Calculated properties

r2SCAN+D4+SOC run on monoclinic AlLaTe2 (space group No. 6), Bi on the Te site (next to 1 Al), 1 out of 12 finished: substitution energy = 1.91 eV